Computed values

LaScSi₂O₇ [C2] by PBEsol -> formation enthalpy -3.27 eV atom⁻¹
Hf₃Zr₂N₅ [Immm] by PW91 (remark: doubtful: it includes the strain energy of another functional's geometry) -> formation enthalpy -1.80 eV atom⁻¹
Hf₄Zr₂CS₅ [Cm] by AM05 (remark: doubtful: it includes the strain energy of another functional's geometry) -> formation enthalpy -1.33 eV atom⁻¹
AgAuSSe [R3m] by LAK (remark: doubtful: it includes the strain energy of another functional's geometry) -> formation enthalpy 0.08 eV atom⁻¹
VTi₃O₈ [C222] by LDA (remark: doubtful: it includes the strain energy of another functional's geometry) -> formation enthalpy -3.23 eV atom⁻¹
Ta₂O₅ [Pmmn] by LDA (remark: doubtful: it includes the strain energy of another functional's geometry) -> formation enthalpy -3.15 eV atom⁻¹ [measured: Ta2O5 (phase not stated): formation enthalpy = -2050 kJ/mol (293 K)]
InScO₃ [C2/m] by PBEsol -> formation enthalpy -2.58 eV atom⁻¹
InSbSeTe₂ [R3m] by PBE+D3(BJ) -> formation enthalpy -0.25 eV atom⁻¹
PbSiO₄ [I4₁md] by MACE-MPA-0 (machine-learned potential) -> formation enthalpy -1.70 eV atom⁻¹
MoW [P3m1] by r²SCAN -> formation enthalpy 0.44 eV atom⁻¹
WMo₃N₄ [P6₃mc] by r²SCAN -> formation enthalpy -0.46 eV atom⁻¹
LaIn₂Sn [P4/mmm] by PBEsol (remark: doubtful: it includes the strain energy of another functional's geometry) -> formation enthalpy -0.57 eV atom⁻¹
Bi2S2Te [I41md] by MACE-MPA-0+D3(BJ) (machine-learned potential) -> formation enthalpy -0.15 eV atom⁻¹
InBPSb [R3m] by PBEsol -> formation enthalpy 0.13 eV atom⁻¹
Ba4Sb3 [I-43d] by r²SCAN -> formation enthalpy -1.27 eV atom⁻¹
LaScO₃ [I4/mcm] by r²SCAN -> formation enthalpy -3.79 eV atom⁻¹
Au3Fe [C2/m] by LDA (remark: doubtful: it includes the strain energy of another functional's geometry) -> formation enthalpy 0.20 eV atom⁻¹
Zr₃NbSe₈ [Pmm2] by PBE+D3(BJ) -> formation enthalpy -1.04 eV atom⁻¹
Mn6IrAu [P-6m2] by r²SCAN (remark: doubtful: a missing or small moment may come from starting with too little spin, or none) -> formation enthalpy 0.34 eV atom⁻¹
Cs₂Co₃N₂S [P6/mmm] by LDA -> formation enthalpy 0.33 eV atom⁻¹
ZrTiN₂ [P4/mmm] by PW91 (remark: doubtful: it includes the strain energy of another functional's geometry) -> formation enthalpy -1.70 eV atom⁻¹
W₂Se₃Te [Imm2] by PBE (remark: doubtful: it includes the strain energy of another functional's geometry) -> formation enthalpy -0.37 eV atom⁻¹
LaAlTa₂S₈ [Cm] by r²SCAN+rVV10 -> formation enthalpy -1.35 eV atom⁻¹
ScBi₂AlO₆ [R3] by PBEsol -> formation enthalpy -2.14 eV atom⁻¹